DFT results

## monoclinic BaSrBi4O8 (space group Cm, No. 8)
LDA results
electron effective mass: 0.45 m_0